Si2H6 adsorbate on a hydroxylated monoclinic HfO2(001) surface with a bridging OH coverage of 7.6 per nm² (intact molecule, surface coverage 0.95 nm^-2) was studied in r2SCAN+rVV10, where its shortest adsorbate–surface H–Hf distance equals 2.50 Å, its largest change in Si-H bond length on adsorption equals 0.016 Å and its largest change in Si-Si bond length on adsorption equals 0.002 Å.